Formula	System	Method	Remark	Internuclear distance r between the attacked titanium and the leaving oxygen [Å]	Distance between the attacked Ti and the attacking H of the molecule [Å]	H–H separation between the attacking and transferring atoms of the molecule [Å]	Distance d(O–H) between the leaving and transferred atoms [Å]
a-TiO2	reaction Ti-O + H2 → Ti-H + H-O of one molecule with one Ti-O bond, at one 2.22 Å bond picked as typical, with the attacked Ti bonded to 6 O, and the leaving O to 4 Ti at angles of 101°, 109° and 141° to the bond, with the molecule beside it, before it reacts	r2SCAN+rVV10	a learned potential made the glass	2.23	4.90	0.75	3.77